intermetallic SrMg₂Rh (space group #63), (001) facet, 4.0-Å-thick slab
functional: r2SCAN+SOC
E_vac − EF: 3.37 eV

LuBiO3 (space group Cc), Ge substituting for Bi (3-fold site), 1 in 8
functional: hybrid DFT (HSE06)
remark: doubtful: it includes the strain energy of another functional's geometry
substitutional energy: 0.86 eV

intermetallic Y₂IrRh (space group #225)
functional: DFT (r2SCAN)
length of lattice vector a: 6.831 Å

intermetallic PdAuIn₄ (space group #123)
functional: DFT (r2SCAN)
length of lattice vector a: 4.564 Å
unit cell dimension c: 6.512 Å